Calculated properties

Crystal & Space group & Theory & Result \\
\hline
tetragonal NaLiTeO$_{4}$ & I$\bar{4}$ & PET-OMAD-S (machine-learned potential) & frequency of the lowest Γ-point optical mode (negative values denote imaginary frequencies) 144.7 cm-1 \\
RbLiHfF6 & P312 & GW (G0W0 from PBEsol) & calculated minimum direct band gap 10.96 eV \\